DFT results

r2SCAN+D4 predicts that GaAl<sub>2</sub>As<sub>3</sub>(11-20) surface (P3m1, No. 156) (10.0 Å film) has a theoretical minimum direct band gap of 1.346 eV. PET-OMAD-S (machine-learned potential) gives B<sub>2</sub>CS(11-20) surface (R3m, No. 160) (4.3 Å film) a specific surface energy of 1.44 J m-2. PW91 predicts that the (11-20) surface of B2NP (R3m) (7.2 Å film) has an ionization potential of 4.99 eV. GGA-PBEsol predicts that the (100) surface of MnP-type PdSi (Pnma) (8.3 Å film) has a work function φ of 4.89 eV. HSE06@PBE predicts that a 2D slab of W<sub>2</sub>Mo<sub>2</sub>SeS<sub>3</sub>Te<sub>4</sub> (remark: doubtful) has an ionization potential of 5.85 eV. GGA-PBE gives a neutral Sn vacancy in TaSi3C3Sn (Pmm2) (32-atom cell) a mean outward relaxation of the nearest neighbours around the defect of -0.011 angstrom and a maximum change in position of a host atom of 0.163 angstrom. GGA-PBEsol predicts that FeNi<sub>3</sub>B<sub>4</sub> (Pm, No. 6) has an electronic density of states near the Fermi level (within about 0.4 eV) of 0.445 states/eV per atom and an enthalpy of mixing ΔH<sub>mix</sub> from the Pnma end members FeB and NiB of -26.47 meV atom⁻¹. GGA-PBE gives Ga<sub>7</sub>As<sub>2</sub>P<sub>2</sub>Sb<sub>3</sub> (P1, No. 1) an arithmetic mean of the Voigt and Reuss shear moduli of 37.02 GPa, a Hill Young's modulus E<sub>H</sub> of 91.21 GPa, a maximum phonon frequency at Γ (simulation cell) of 333.1 cm-1, an enthalpy of mixing ΔH<sub>mix</sub> from the R3 end members Ga<sub>7</sub>As<sub>4</sub>Sb<sub>3</sub> and Ga<sub>7</sub>P<sub>4</sub>Sb<sub>3</sub> of 1.637 meV atom⁻¹, a Poisson's ratio ν<sub>H</sub> in the Hill approximation of 0.232 and a Vickers hardness H<sub>V</sub> from an empirical formula of 5.590 GPa. HSE gives SnGe<sub>2</sub>SeTe<sub>2</sub>(11-20) surface (P3m1, No. 156) (4.2 Å film) a CBM depth below vacuum of 3.83 eV. PBE+D3(BJ) gives the point defect As<sub>Se</sub> in Ga<sub>2</sub>TeSe (R3m, No. 160) (under -0.5% of biaxial strain in the (0001) plane (on the ordered crystal's own axes), 25% As) a unit-cell parameter a of 3.919 angstrom, a cell parameter along the c axis of 23.64 angstrom, an average bond length at the dopant site (3 nearest neighbors) of 2.455 angstrom and an atomic volume change ΔΩ/Ω<sub>0</sub> of -3.065 %. GGA-PBE predicts that RuFe<sub>2</sub>(100) surface (Fmmm, No. 69) (5.7 Å film) has a net magnetic moment μ of 1.78 μB per atom. GGA-PBEsol predicts that spinel cadmium aluminate (Fd-3m, No. 227) has a density of 5.170 g/cm3, an average nearest-neighbor distance of 1.970 angstrom, a unit-cell parameter a of 8.396 angstrom and an average distance between Cd and its 4 nearest neighbours of 2.104 angstrom. GGA-PBEsol predicts that As2CrO6 (P-31m) has a V/N of 10.2 Å3/atom. GGA-PBE predicts that the point defect Fe<sub>Pt</sub> (site 1 of 5) in Pt<sub>5</sub>S<sub>7</sub>Se<sub>3</sub> (P3m1, No. 156) (20% Fe) has an electronic density of states near the Fermi level (within about 0.4 eV) of 0.313 states/eV per atom, a degree of spin polarisation around E<sub>F</sub> of -45.54 %, a M<sub>tot</sub> per cell of 1.636 Bohr magnetons and a maximum atom-resolved spin moment of 1.811 Bohr magnetons. LDA gives InGa<sub>3</sub>Se<sub>2</sub>S<sub>2</sub> (P3m1, No. 156) a CBM effective mass of 0.13 m_e. GGA-PBE predicts that the (100) surface of alpha-cristobalite SiO2 (P43212) (5.1 Å film) has a CBM depth below vacuum of 2.93 eV. When SiO2 (amorphous) is measured, the electron affinity is 0.9 eV (298 K).